DFT (r2SCAN) gives TaBe4NaO7 (#216) a hydrostatic piezoelectric charge coefficient of 0.0 pC/N, a max. piezoelectric shear coefficient d_shear of 0.5 pC/N and a k²_max (thickness-shear mode) of 0.0 %. DFT (r2SCAN) gives GaBiO3 (#7) a hydrostatic piezoelectric charge coefficient of 25.0 pC/N, a max. piezoelectric shear coefficient d_shear of 107.9 pC/N and a k²_max (thickness-shear mode) of 33.9 %.